Within GGA-PBEsol, N_O in Zn2HfO4 (I4_1/amd, no. 141) (sublattice concentration 1/16) (remark: doubtful) is found to have a net spin moment of the cell of 0.999 μB.
Sb_S (site 4 of 4) in 8H-ZnS (4.17% Sb-doped) was studied in GGA-PBE (remark: doubtful: the moment doesn't fit the electron count, so bands are partly filled on this k-mesh), where its net spin moment of the cell equals 0.750 μB and its largest spin moment on one atom equals 0.170 μB.
Within GGA-PBEsol, H_O (site 3 of 3) in ordered Mg0.8Zn0.2O (R-3m, no. 166) (sublattice concentration 1/20) (remark: doubtful) is found to have a net spin moment of the cell of 0.245 μB and a largest spin moment on one atom of 0.015 μB.
Within vdW-DF2, Mn_Sc (site 1 of 2) in Sc2PbSnO6 (R3, no. 146) (sublattice concentration 1/6) is found to have a net spin moment of the cell of 4 μB and a largest spin moment on one atom of 3.506 μB.
Si_Ga (next to 3 As and 1 Sb) in In2GaSbAs2 (P3m1, no. 156) (sublattice concentration 1/6) was studied in GGA-PBE (remark: doubtful), where its net spin moment of the cell equals 0.493 μB and its largest spin moment on one atom equals 0.036 μB.
Within GGA-PBEsol, a neutral Ga vacancy in alpha-Ga2O3 (R-3c) (40-atom cell) is found to have a net spin moment of the cell of 2.998 μB and a largest spin moment on one atom of 0.372 μB.
Within GGA-PBE, N_O in calcite-type GaBO3 (16.7% N-doped) is found to have a net spin moment of the cell of 1 μB and a largest spin moment on one atom of 0.439 μB.
Neutral Zn_In in ZnIn2S4 (I4_1/amd, no. 141) (supercell of 28 atoms) was studied in LAK, where its net spin moment of the cell equals 1 μB and its largest spin moment on one atom equals 0.090 μB.
A neutral C vacancy (site 3 of 5) in GeSi4C5 (Cm) (30-atom cell) was studied in PBE+D3(BJ), where its net spin moment of the cell equals 1.996 μB and its largest spin moment on one atom equals 0.361 μB.
Within LAK, Sb_Ti in HfZr2TiO8 (I-4, no. 82) (sublattice concentration 1/4) is found to have a net spin moment of the cell of 1 μB and a largest spin moment on one atom of 0.253 μB.
Nb_W in SrWO4 (C2/c, no. 15) (sublattice concentration 1/4) was studied in GGA-PBEsol, where its net spin moment of the cell equals 1 μB and its largest spin moment on one atom equals 0.156 μB.
Bi_Te (site 2 of 3) in a sheet of ordered Sb2Se1.5Te1.5 (8.33% Bi-doped) was studied in HSE06 (remark: doubtful), where its net spin moment of the cell equals 1 μB.
Within r²SCAN, neutral Va_Ga (site 3 of 3) in ScGa3Al2N6 (Cm, no. 8) (supercell of 36 atoms) is found to have a net spin moment of the cell of 3.001 μB and a largest spin moment on one atom of 0.563 μB.
Neutral O_i in ordered Na0.5Li1.5S (Fd-3m, no. 227) (supercell of 24 atoms) was studied in optB88-vdW, where its net spin moment of the cell equals 1.998 μB and its largest spin moment on one atom equals 0.382 μB.
Neutral Va_Al in MnAlO3 (P-1, no. 2) (supercell of 30 atoms) was studied in r²SCAN, where its net spin moment of the cell equals 1 μB and its largest spin moment on one atom equals 3.167 μB.
Within GGA-PBE, Sb substituting for S in S (P3221) (1 in 27) is found to have a net spin moment of the cell of 0.999 μB and a largest spin moment on one atom of 0.311 μB.
P_S (site 4 of 4) in Zn3Al2S6 (R3, no. 146) (4.17% P-doped) was studied in GGA-PBEsol (remark: doubtful: the moment doesn't fit the electron count, so bands are partly filled on this k-mesh), where its net spin moment of the cell equals 0.520 μB and its largest spin moment on one atom equals 0.085 μB.
A neutral As-on-Ga antisite in zinc-blende GaAs (F-43m) (54-atom cell) was studied in GGA-PBE (remark: doubtful), where its net spin moment of the cell equals 0.250 μB and its largest spin moment on one atom equals 0.019 μB.
Within LDA, a neutral O vacancy (site 1 of 3) in Ta2O5 (Cmmm) (28-atom cell) (remark: doubtful: the moment doesn't fit the electron count, so bands are partly filled on this k-mesh) is found to have a net spin moment of the cell of 1.033 μB and a largest spin moment on one atom of 0.362 μB.
Within r²SCAN+D3(BJ), neutral Va_In (site 4 of 8) in In8TeSSe6 (P3m1, no. 156) (supercell of 48 atoms) (remark: doubtful) is found to have a net spin moment of the cell of 0.375 μB and a largest spin moment on one atom of 0.042 μB.
Within GGA-PBEsol, Cu_Zn (next to 4 Se) in MgZn3S2Se2 (P3m1, no. 156) (sublattice concentration 1/12) (remark: doubtful: the moment doesn't fit the electron count, so bands are partly filled on this k-mesh) is found to have a net spin moment of the cell of 0.556 μB and a largest spin moment on one atom of 0.159 μB.
Sn_As in ilmenite-type LiAsO3 (sublattice concentration 1/8) was studied in LDA, where its net spin moment of the cell equals 0.999 μB and its largest spin moment on one atom equals 0.078 μB.
Within AM05, C_N (site 8 of 8) in ordered Si2.5Ge0.5N4 (Cc, no. 9) (sublattice concentration 1/16) is found to have a net spin moment of the cell of 1 μB and a largest spin moment on one atom of 0.680 μB.
Au_Zn in ZnSiN2 (Cm, no. 8) (+3% biaxial strain in the (11-20) plane (indexed on the ordered cell), 12.5% Au doping) was studied in LDA (remark: doubtful), where its net spin moment of the cell equals 0.000 μB and its largest spin moment on one atom equals 0.000 μB.
V substituting for W in WMoTe4 (P-3m1) (1 in 6) was studied in LDA (remark: doubtful: the moment doesn't fit the electron count, so bands are partly filled on this k-mesh), where its net spin moment of the cell equals 0.616 μB and its largest spin moment on one atom equals 0.342 μB.
Within mBJ, a neutral Al-on-Nb antisite in AlNbO4 (I-4m2) (30-atom cell) is found to have a net spin moment of the cell of 2 μB and a largest spin moment on one atom of 0.775 μB.
Within GGA-PBEsol, neutral Al_P (site 3 of 3) in Ga4Al2P3As3 (P3m1, no. 156) (supercell of 36 atoms) (remark: doubtful: the moment doesn't fit the electron count, so bands are partly filled on this k-mesh) is found to have a net spin moment of the cell of 0.646 μB and a largest spin moment on one atom of 0.047 μB.
Within r²SCAN+D3(BJ)-ATM, neutral Ta_i in Ta3NbN4O4 (Cm, no. 8) (supercell of 36 atoms) is found to have a net spin moment of the cell of 1 μB and a largest spin moment on one atom of 0.197 μB.
V substituting for Ti in TiPN3 (Amm2) (1 in 6) was studied in GGA-PBEsol, where its net spin moment of the cell equals 1 μB and its largest spin moment on one atom equals 0.624 μB.
N_O (site 1 of 3) in HfGe3O8 (Cmmm, no. 65) (12.5% N-doped) was studied in GGA-PBE, where its net spin moment of the cell equals 1 μB and its largest spin moment on one atom equals 0.330 μB.
Within r²SCAN+rVV10, neutral Va_Ba in double perovskite Ba2CoWO6 (supercell of 30 atoms) is found to have a net spin moment of the cell of 11 μB and a largest spin moment on one atom of 3.004 μB.
Neutral Va_Li in Li4SrSe2I2 (P4/mmm, no. 123) (supercell of 36 atoms) was studied in GGA-PBEsol, where its net spin moment of the cell equals 1 μB and its largest spin moment on one atom equals 0.192 μB.